Computed values

We ran MACE-MPA-0 (machine-learned potential) on ZnPbPAs (space group P3m1) and found that its lowest optical phonon frequency at Γ (imaginary shown as negative) is 48.97 cm-1.

We ran r2SCAN on MgCdSSe (space group P3m1) and found that its lowest optical phonon frequency at Γ (imaginary shown as negative) is 59.05 cm-1, its average electronic part of the relative permittivity is 4.888 and its orientationally averaged refractive index in the long-wavelength limit is 2.211.

When AlB₂N₃ (space group P6₃/mmc) (under 3 GPa pressure) is calculated with SevenNet-l3i5+D3(BJ) (machine-learned potential), the lowest optical phonon frequency at Γ (imaginary shown as negative) is -441.6 cm-1.

We ran PBEsol on Na2Zn2CSe (space group P4mm) and found that its lowest optical phonon frequency at Γ (imaginary shown as negative) is 71.66 cm-1.

When Mg2Cd2SeTe3 (space group Fmm2) (+2.4% biaxial strain in the (001) plane, other dimensions held) is calculated with PBEsol, the lowest optical phonon frequency at Γ (imaginary shown as negative) is 46.03 cm-1.

We ran rigid-ion Morse (force field) on MnZnO₂ (space group P3m1) and found that its lowest optical phonon frequency at Γ (imaginary shown as negative) is 103.4 cm-1.

When SbGa5As6 (space group P31m) is calculated with GFN1-xTB (tight binding), the lowest optical phonon frequency at Γ (imaginary shown as negative) is 45.25 cm-1.

When WVN₂ (space group P3m1) is calculated with MACE-MPA-0 (machine-learned potential), the lowest optical phonon frequency at Γ (imaginary shown as negative) is 81.89 cm-1.

When Ga₅Al₃P₄As₄ (space group P1) (with the lattice vectors of In₅Al₃P₄As₄) is calculated with SevenNet-l3i5+D3(BJ) (machine-learned potential), the lowest optical phonon frequency at Γ (imaginary shown as negative) is 71.21 cm-1.

When Ta₂O₅ (space group Cmmm) is calculated with PBE, the lowest optical phonon frequency at Γ (imaginary shown as negative) is -28.09 cm-1.

We ran PET-OMat-S (machine-learned potential) on HgCdSb (space group F-43m) (on the lattice of AgCdSb) and found that its lowest optical phonon frequency at Γ (imaginary shown as negative) is 94.27 cm-1.

When WC-type NbN (uniaxial [11̄00] strain of +3%) is calculated with PBEsol, the lowest optical phonon frequency at Γ (imaginary shown as negative) is 509.7 cm-1.

When Sn₂GeSe₆ (space group P3̄1m) ((0001) in-plane biaxial strain of -1.2%) is calculated with rev-vdW-DF2, the lowest optical phonon frequency at Γ (imaginary shown as negative) is 48.03 cm-1.

We ran PBE on Ag2PdO2 (space group Immm) (at 8 GPa) and found that its lowest optical phonon frequency at Γ (imaginary shown as negative) is 32.25 cm-1.

When LaTi₂S₄I (space group P4/mmm) is calculated with PBE, the lowest optical phonon frequency at Γ (imaginary shown as negative) is 38.00 cm-1.

We ran SevenNet-0 (machine-learned potential) on CaHfO2F2 (space group R3m) and found that its lowest optical phonon frequency at Γ (imaginary shown as negative) is 125.7 cm-1.